With scalar-relativistic ωB97M-V, we obtain for an isolated pair of neutral Mg and Cr atoms (lowest electronic state found, relative to the separate atoms) (remark: not checked against measurements) an interatomic potential energy U(r) at r = 1.6 Å of 6.971 eV, an interatomic potential energy U(r) at r = 1.8 Å of 3.571 eV, an interatomic potential energy U(r) at r = 2 Å of 1.686 eV, an interatomic potential energy U(r) at r = 2.2 Å of 0.651 eV, an interatomic potential energy U(r) at r = 2.4 Å of 0.119 eV and an interatomic potential energy U(r) at r = 2.6 Å of -0.123 eV.